First-principles data

When a neutral Si interstitial in orthorhombic Sn3Ge3Si in Imm2, no. 44 (28-atom host supercell, chemical potentials taken from the elemental phases) is calculated with HSE06 (remark: doubtful: it includes the strain energy of another functional's geometry), the E_form is 2.58 eV.
When a neutral Cu-on-Nb antisite in NbPdCu4 in F-43m (24-atom cell, from the pure elements) is calculated with r2SCAN, the E_form is 0.76 eV.
We ran optPBE-vdW on a two-dimensional crystal of monoclinic HfTa2Te6 in C2/m, no. 12 (1-layer slab) and found that its cleavage energy Ecl is 0.36 J/m^2.
We ran HSE06 on rock-salt YSe in Fm-3m, no. 225 and found that its electronic density of states near the Fermi level (within about 0.4 eV) is 0.393 states/eV per atom.
We ran r2SCAN on a (110)-oriented surface of tetragonal Hf3RhCo2 in P4/mmm, no. 123 (t_film = 8.9 Å) and found that its magnetic moment per atom is 0.20 μB/atom.
When a (110)-oriented surface of tetragonal Fe2Al in I41/amd, no. 141 (t_film = 6.3 Å) is calculated with r2SCAN+rVV10, the E_vac − EF is 4.21 eV.
When a (100)-oriented surface of tetragonal RuRh4Pt4 in I4/mmm, no. 139 (t_film = 8.2 Å) is calculated with PET-OMat-S (machine-learned potential), the E_surf is 2.21 J/m^2.
We ran BEEF-vdW on a (110)-oriented surface of tetragonal Nb5Mo4 in I4/mmm, no. 139 (t_film = 20.4 Å) and found that its electronic density of states near the Fermi level (within about 0.2 eV) is 0.808 states/eV per atom.
We ran PBEsol on a (100)-oriented surface of orthorhombic MgHg2S3 in Cmc21, no. 36 (t_film = 12.3 Å) and found that its ionisation energy is 6.02 eV.
When a neutral La-on-Mn antisite in LaMnSi in P4/nmm (24-atom cell) is calculated with PBEsol, the electronic density of states near the Fermi level (within about 0.4 eV) is 0.957 states/eV per atom, the DOS spin polarization near EF is -16.20 %, the cell spin magnetic moment is 12.01 μ_B and the maximum atom-resolved spin moment is 2.098 μ_B.
When a (110)-oriented surface of tetragonal Ge2C in I41/amd, no. 141 (t_film = 14.7 Å) is calculated with HISS, the E_vac − EF is 5.21 eV.
We ran r2SCAN on a (010)-oriented surface of monoclinic Pb4SnSTe4 in Cm, no. 8 (t_film = 9.1 Å) and found that its ionisation energy is 4.79 eV.
When a two-dimensional crystal of monoclinic W2Mo3S2Se8 in Cm, no. 8 (2-layer) is calculated with HSE12s, the theoretical E_gap is 1.61 eV.
When tetragonal PdNiGe in P4/nmm, no. 129 is calculated with AM05, the electronic density of states near the Fermi level (within about 0.4 eV) is 0.224 states/eV per atom.
We ran LDA on a (001)-oriented surface of low-temperature orthorhombic NaCN in Pmmn, no. 59 (t_film = 4.9 Å) (remark: doubtful: it includes the strain energy of another functional's geometry) and found that its E_surf is 0.56 J/m^2.
We ran GAM on a neutral H interstitial in MgZr2Mo in P4/mmm (32-atom cell, from the pure elements) (remark: doubtful: it includes the strain energy of another functional's geometry) and found that its E_form is 0.01 eV.